formula, theory, interfacial energy γ [J/m^2]
Yb/InAlP₂(001) interface, r2SCAN meta-GGA, -2.68